Calculated properties

Compound & Space group & System & Method & Outward displacement from the bulk position normal to the vicinal surface [angstrom] & Mean signed deviation of bond lengths from their bulk values [%] & Centre of gravity of the occupied d states referenced to the Fermi energy [eV] \\
\hline
Ir & Fm-3m & open step along [11-2] on the (111) surface, unreconstructed, one layer high, from the vicinal (465) surface with terraces 13.6 Å wide, for the Ir atom with 8 neighbours within 3.25 Å & GGA-PBEsol & -0.11 & -1.5 & -3.08 \\